DFT results

Crystal; Space group; Theory; Remark; Result
Mg3 Pb1 Se1 Te3; P3m1; r2SCAN; -; directional harmonic mean hole mass ⟨1/mh*⟩⁻¹ 0.817 m0
Ag1 S2 Sc1; I-42d; TASK; doubtful; directional harmonic mean hole mass ⟨1/mh*⟩⁻¹ 1.572 m0
Mg2CdZnSe4; I-42m; PBEsol+D3(BJ)+U; -; directional harmonic mean hole mass ⟨1/mh*⟩⁻¹ 0.348 m0
CsAuC2; P42/mmc; r2SCAN; -; directional harmonic mean hole mass ⟨1/mh*⟩⁻¹ 0.777 m0
Ba1 Li1 Na1 O4 Sn1; I-4; r2SCAN; -; "directional harmonic mean hole mass ⟨1/mh*⟩⁻¹ 2.047 m0; highest Gamma-point phonon wavenumber of the calculated cell 640.5 cm⁻¹; alloy formation enthalpy from the I-42m parent compounds Li2BaSnO4 and Na2BaSnO4 -13.02 meV/atom"
YNbO4; P2/c; LDA; -; directional harmonic mean hole mass ⟨1/mh*⟩⁻¹ 1.733 m0
SrCu2Te2; I4/mmm; r²SCAN+D3(BJ); -; directional harmonic mean hole mass ⟨1/mh*⟩⁻¹ 0.515 m0
C1 Hg1 N1 P1; P21/m; optPBE-vdW; -; directional harmonic mean hole mass ⟨1/mh*⟩⁻¹ 1.213 m0
Pb7 Se2 Te5; C2/m; PBEsol; doubtful; directional harmonic mean hole mass ⟨1/mh*⟩⁻¹ 0.114 m0
Ca1 Ga2 Se4; P-42m; r²SCAN+D3(BJ); doubtful; directional harmonic mean hole mass ⟨1/mh*⟩⁻¹ 1.109 m0
K2Li4BiAs; Pmm2; PBEsol+D3(BJ); -; "directional harmonic mean hole mass ⟨1/mh*⟩⁻¹ 0.251 m0; VRH shear modulus G 13.98 GPa; Young's modulus (Voigt–Reuss–Hill average) 34.28 GPa; highest Gamma-point phonon wavenumber of the calculated cell 438.8 cm⁻¹; alloy formation enthalpy from the Pmmn parent compounds KLi2Bi and KLi2As 12.42 meV/atom; polycrystalline Poisson's ratio ν (Hill average) 0.226"
Li1 Lu1 Pt1 Sn1; F-43m; SG4; -; "directional harmonic mean hole mass ⟨1/mh*⟩⁻¹ 0.245 m0; VRH shear modulus G 62.49 GPa; Young's modulus (Voigt–Reuss–Hill average) 157.8 GPa; elastic stiffness constant C11 161.3 GPa; elastic stiffness constant C12 85.44 GPa"
H6 Ir1 Y1; R-3m; WC; -; directional harmonic mean hole mass ⟨1/mh*⟩⁻¹ 0.290 m0
ordered Rb0.5Na0.5CaAs0.5Sb0.5; P4mm; r2SCAN; -; directional harmonic mean hole mass ⟨1/mh*⟩⁻¹ 1.152 m0
ordered SrPb2Te2.5S0.5; C2/m; optB88-vdW; -; directional harmonic mean hole mass ⟨1/mh*⟩⁻¹ 0.222 m0
LiTaTe2; P63/mmc; r2SCAN; -; directional harmonic mean hole mass ⟨1/mh*⟩⁻¹ 0.794 m0